Simulation summary

According to HSE06, Cs3RbCd2Pb2 in Pm has a formation energy per atom of -0.20 eV/atom. According to PET-MAD-S 1.6 (machine-learned potential), Cd3Zn2S3Se2 in Imm2 has a formation energy per atom of -0.85 eV/atom. According to PET-MAD-S 1.6 (machine-learned potential), ScRhAs in Pnma has a formation energy per atom of -1.25 eV/atom. At the mBEEF level, V2MoS6 in C2/m (remark: doubtful: it includes the strain energy of another functional's geometry) shows a formation energy per atom of -0.77 eV/atom. At the PET-MAD-S 1.6 (machine-learned potential) level, Hf5TaC2 in P3m1 shows a formation energy per atom of -0.54 eV/atom. At the PET-MAD-S 1.6 (machine-learned potential) level, Sr4Ca6PdIr3 in P1 shows a formation energy per atom of -0.30 eV/atom. According to PBEsol, Ti6PtGe2 in P-62m has a formation energy per atom of -0.66 eV/atom. According to LDA, Sr2ScBiO6 in R-3 (remark: doubtful: it includes the strain energy of another functional's geometry) has a formation energy per atom of -2.80 eV/atom. According to PET-OMat-S+D3(BJ) (machine-learned potential), ZnAs2 in Pna21 has a formation energy per atom of -0.05 eV/atom. Experiment gives ZnAs2 (P21/c) a formation enthalpy of -7.6 kcal/mol (298 K). According to PET-OMat-S (machine-learned potential), La2AuGe in Fm-3m has a formation energy per atom of -0.77 eV/atom. According to r²SCAN, AgAu5In4Sb4 in P-1 has a formation energy per atom of -0.15 eV/atom. According to SG4, H2HgNCl in Pmma (remark: doubtful: it includes the strain energy of another functional's geometry) has a formation energy per atom of -0.36 eV/atom. According to TM, HfTi3C2As2 in P3m1 (remark: doubtful: it includes the strain energy of another functional's geometry) has a formation energy per atom of -1.01 eV/atom. At the MS0 level, SrCaNiZn in R3m (remark: doubtful: it includes the strain energy of another functional's geometry) shows a formation energy per atom of -0.13 eV/atom. According to PET-MAD-S 1.6 (machine-learned potential), Zr3Ir in I-42m has a formation energy per atom of -0.59 eV/atom. At the r²SCAN level, Ca2LaInSe3S in Pm shows a formation energy per atom of -1.90 eV/atom. At the PBEsol level, Sr2BiSbO4BrCl in Pm shows a formation energy per atom of -2.10 eV/atom. At the HSE06 level, Nb5VCr2 in C2 shows a formation energy per atom of 0.30 eV/atom. According to PET-OMat-S (machine-learned potential), Ti6AlCdP in P-62c has a formation energy per atom of -0.41 eV/atom. At the MS1 level, Al4Zr2TiO12 in R-3 (remark: doubtful: it includes the strain energy of another functional's geometry) shows a formation energy per atom of -3.20 eV/atom. At the LDA level, Ca2NiCuSn4 in Amm2 (remark: doubtful: it includes the strain energy of another functional's geometry) shows a formation energy per atom of -0.40 eV/atom. According to HSE06, Pb6STe2Se3 in C2/m has a formation energy per atom of -0.54 eV/atom. At the PBEsol level, BaPt2Al2 in P4/nmm shows a formation energy per atom of -0.84 eV/atom. At the PBEsol level, Ba4SbBr5 in C2/m shows a formation energy per atom of -2.04 eV/atom.